DFT results

Q: What does PET-OMat-S (machine-learned potential) give for Ba2Ag4InSi3 (space group P-4m2)?
A: The V/N is 23.5 Å^3/atom.